DFT results

1. α-cristobalite SiO2(101) with 4.9 single silanols per nm², band of the O-H stretch of OH bonded to Al and Si (mixed with the O-H stretch of weakly hydrogen-bonded OH bonded to Si; one mode per cell) at the reacting site after the step O-SiMe3* + Al2Me6 → O-Al2Me5* + SiMe4 (earlier: SiMe3(NMe2) binds at O-H and loses NMe2 as HNMe2), 1.6 nm² cell: r²SCAN+rVV10 (remark: such values missed their lab check in r2SCAN+rVV10; the product may have lower forms; rough for a hydrogen-bonded group) band position with Morse anharmonic correction 3534 cm-1
2. saturated AlN(10-10) with one Al–OH bond per topmost Al and one N–H bond per topmost N, band of the N-H stretch of weakly hydrogen-bonded NH bonded to three Al (the higher in wavenumber of 2 such; one mode per cell) at the reacting site after the step O-H* + MoO2Cl2 → O-MoO2Cl* + HCl, 0.9 nm² per periodic cell: r²SCAN+rVV10 (remark: the product may have lower forms; rough for a hydrogen-bonded group) band position with Morse anharmonic correction 3223 cm-1